Simulation summary

crystal  symmetry  method  B0 [GPa]  experiment
monoclinic FO4PZr  C2/c  r²SCAN  57  -
Ti3AlC2  P63/mmc  r²SCAN  168  bulk modulus = 156 GPa (MAX phase)